{"formula": "gaseous SiO", "case": "name: silicon monoxide", "xc": "binary-encounter-Bethe (BEB) theory on G0W0 levels//ωB97X-D3(BJ)", "remark": "not checked against measurements", "total electron-impact ionization cross section at 100 eV [Å²]": 4.63, "total electron-impact ionization cross section at 200 eV [Å²]": 3.70, "total electron-impact ionization cross section at 500 eV [Å²]": 2.19, "total electron-impact ionization cross section at 1000 eV [Å²]": 1.33}
{"formula": "Ta₂AlC", "sg": "P6₃/mmc, No. 194", "case": "Nb diffusing by the vacancy mechanism, Al-site substitutional–vacancy pair, vacancy also on the Al site", "xc": "RPBE on r²SCAN geometries", "remark": "not checked against measurements; activation energies built on it missed their lab check", "migration barrier (within the (001) plane) [eV]": 1.21, "top of the highest hop in which the guest moves (above the lowest guest-vacancy pair) [eV]": 1.21}
{"formula": "CoSi", "sg": "P213", "case": "I migration by the interstitial mechanism, at rest I takes a site of Si and pushes that atom out, under 1 bar each of HI and H2, as if the solution stayed dilute and no compound formed", "xc": "PBEsol + harmonic transition-state theory on rescaled r²SCAN geometries and vibrations", "remark": "not checked against measurements; the small cell strains the interstitial, raising its energy; the small cell strains the saddle, raising its energy; one saddle of the network is mostly a move of host atoms, with an assumed prefactor", "log10 of the permeability in atoms/(m s) (100 °C)": -171.8, "log10 of the permeability in atoms/(m s) (400 °C)": -88.3, "log10 of the permeability in atoms/(m s) (800 °C)": -49.5}
{"formula": "3C-SiC(001)-2×1 with H on all other surface sites", "case": "reaction SiHCl3(g) → SiCl3* + H* (dissociative adsorption) at the two atoms of one dimer (bare Si and bare Si), surface cell area 1.52 nm²", "xc": "transition-state theory on HSE06-D3(BJ)//r²SCAN+rVV10", "remark": "r2SCAN+rVV10 missed its lab check on barriers", "log10 of the rate of crossing the barrier in s⁻¹ (from the gas at 1 Torr, per free site, 1100 °C)": 2.6, "log10 of the rate of crossing the barrier in s⁻¹ (from the gas at 1 Torr, per free site, 1350 °C)": 2.5, "log10 of the rate of crossing the barrier in s⁻¹ (from the gas at 1 Torr, per free site, 1600 °C)": 2.5, "log10 of the rate constant of crossing the barrier in s⁻¹ (from the adsorbed state, 1100 °C)": 11.0, "log10 of the rate constant of crossing the barrier in s⁻¹ (from the adsorbed state, 1350 °C)": 11.2, "log10 of the rate constant of crossing the barrier in s⁻¹ (from the adsorbed state, 1600 °C)": 11.4}
{"formula": "aluminum nitride (AlN)", "case": "Ge substituting for Al paired with a vacant Al site, charge 0, spin 1, about C1 symmetry, nucleus: Al with 4 N at 1.87 to 1.89 Å, 1.87 Å from the atom with the most spin, the higher in isotropic coupling's size of 2 such", "xc": "r²SCAN on HSE06 geometries", "quadrupole coupling eQVzz/h of ²⁷Al [MHz]": -3.45, "net spin on the atom (in its Voronoi cell) [electrons]": -0.003}
{"formula": "amorphous In-Zn oxide (In:Zn = 1:3)", "case": "O atom (neighbours Zn at 1.91 Å (which has 3 O), In at 2.11 Å (6 O), Zn at 2.13 Å (4 O), Zn at 2.18 Å (4 O); 2.73 Å from the defect) at an O vacancy (charge +2; the missing O was bonded to 4 Zn; nearest metals Zn at 1.5 Å, Zn at 1.9 Å, Zn at 2.8 Å, Zn at 2.9 Å and Zn at 3.0 Å)", "xc": "r²SCAN with a full core hole", "remark": "such values missed their lab check; a learned potential made the glass; includes a lasting rearrangement of the glass", "shift of the onset of the O K-edge absorption (relative to the same atom without the defect) [eV]": 0.43, "shift of the centroid of the O K-edge absorption (relative to the same atom without the defect) [eV]": -0.28}
{"formula": "polar-oriented Al₀.₂₅Ga₀.₇₅N with Si₃N₄ overlayers", "case": "N atom (bonded to 1 N at 1.51 Å and 2 Si at 1.80 to 1.90 Å; 3.1 Å from the defect's centre; 2.2 Å into the amorphous Si3N4 from the interface at the N face (000-1) of Al0.25Ga0.75N) at an N dangling bond (backed by two Ga and one Al) (charge +1; 0.6 Å into the Al0.25Ga0.75N from the interface at the N face (000-1) of Al0.25Ga0.75N) in a stack", "xc": "r²SCAN ΔSCF on HSE06 geometries", "remark": "atoms' shifts narrowly missed their lab check; one small model of the interface; the defect has rebonded away from its first site", "core-level N 1s binding-energy shift (relative to the same atom without the defect) [eV]": 3.14}
{"formula": "monoclinic HfO2", "sg": "P21/c", "case": "Ba on Hf's site next to interstitial F, charge 0, spin 1/2, about C1 symmetry, nucleus: Hf with 7 O at 2.05 to 2.19 Å, 2.08 Å from the atom with the most spin", "xc": "DFT-HSE06", "remark": "a lower, rearranged state exists; the isotropic part lacks core polarization", "isotropic ¹⁷⁷Hf hyperfine coupling a [MHz]": -25.1, "axial ¹⁷⁷Hf hyperfine coupling b (A∥ = a + 2b) [MHz]": 0.63}
{"formula": "La-doped HfO₂/SiO₂ gate stack on Si(001)", "case": "Si atom (bonded to 1 O at 1.64 Å, 1 Cl at 2.04 Å and 2 Si at 2.36 to 2.37 Å; bonded to the added Cl; 0.5 Å into the Si from the Si/SiO2 interface at the channel's lower face) at a Si dangling bond (backed by two Si and one O) with added Cl (charge 0; 0.4 Å into the amorphous SiO2 from the Si/SiO2 interface at the channel's lower face) in a stack", "xc": "r²SCAN ΔSCF on HSE06 geometries", "remark": "atoms' shifts narrowly missed their lab check; one small model of the interface; the frozen core made Si's shifts 12% too large in test molecules", "core-level Si 2p binding-energy shift (relative to the same atom without the defect) [eV]": 0.63}
{"formula": "the aqueous reaction NH2OH + SiH3(GeH3) → GeH3(ONH2) + SiH4", "case": "undissociated molecules at 1 mol/L in pure water, no explicit solvent", "xc": "ωB97M-V/C-PCM//B3LYP-D4", "remark": "checked against only a few measurements", "Gibbs energy of reaction at 25 °C [kJ/mol]": -1.5}
{"formula": "the aqueous cleavage of the Ge-H bond of Ge(GeH3)(SiH3)2-H (a cluster model of SiGe) by OH⁻", "case": "3 further explicit waters, etchant at 1 mol/L, direct path with no adduct", "xc": "ωB97M-V/SMD//B3LYP-D4", "remark": "this method missed its lab check; the change with temperature is unreliable; ωB97M-V's barriers for Ge and SiGe are far above those from measured etch rates", "Gibbs energy barrier at 80 °C (largest rise from the reactants or any minimum reached first) [kJ/mol]": 143.5, "log10 of the Eyring rate per bond in s⁻¹ (80 °C, 1 mol/L of etchant)": -8.4}
{"formula": "rutile titanium dioxide", "sg": "P4₂/mnm, No. 136", "case": "Al substituting for Ti paired with Ga substituting for Ti, charge -1, spin 1/2, about C1 symmetry, nucleus: Ti with 6 O at 1.82 to 2.19 Å, 2.19 Å from the atom with the most spin", "xc": "PBEsol on HSE06 geometries", "remark": "this charge is never the stable one", "isotropic ⁴⁷Ti hyperfine coupling a [MHz]": 1.68, "axial ⁴⁷Ti hyperfine coupling b (A∥ = a + 2b) [MHz]": -0.14, "quadrupole coupling eQVzz/h of ⁴⁷Ti [MHz]": -8.35, "net spin on the atom (in its Voronoi cell) [electrons]": -0.017}
{"formula": "a single V adatom on W(110)", "xc": "RPBE", "remark": "the same calculation in r2SCAN+rVV10 missed its lab check on metal adatoms; functionals disagree on its spin", "adsorption energy from the free atom (negative if bound) [eV]": -4.502}
{"formula": "α-Ga₂O₃ (R-3c) with 1.56 % of the Ga atoms substituted by Sn, i.e. 6.5×10²⁰ Sn per cm³", "case": "periodic neutral impurities, r2SCAN lattice of the undoped host, spin-orbit coupling neglected", "xc": "LAK on r²SCAN geometries", "remark": "the same calculation in HSE06 missed its lab check", "optical effective mass (undoped host with as many electrons in rigid bands) [m_e]": 0.377, "unscreened plasma energy (undoped host with as many electrons in rigid bands) [eV]": 1.54}
{"formula": "gas-phase reaction between SiCl(CH₃)₃ and SiCl₃ yielding Si(CH₃)₃ and SiCl₄ by abstraction", "xc": "transition-state theory with Eckart tunneling on PBE0-D3(BJ)//ωB97X-D3(BJ)", "log10 of the rate constant in cm³ molecule⁻¹ s⁻¹ (100 °C, high-pressure limit)": -25.7, "log10 of the rate constant in cm³ molecule⁻¹ s⁻¹ (200 °C, high-pressure limit)": -23.4, "log10 of the rate constant in cm³ molecule⁻¹ s⁻¹ (300 °C, high-pressure limit)": -21.9, "log10 of the rate constant in cm³ molecule⁻¹ s⁻¹ (400 °C, high-pressure limit)": -20.8}
{"formula": "excess fluorine atom in a-Ir₄₅Ta₅₅", "case": "mean of the supercells, without zero-point correction", "xc": "DFT-r2SCAN", "remark": "not checked against measurements; a site's energy may be too low, if the glass itself settled; a most stable site has a host atom moved to another place, and a lower one may have been missed; the search's rougher settings may have chosen the wrong site or path; a learned potential made the glass", "solution energy at the most stable site (per atom, from F2 gas) [eV]": -2.86}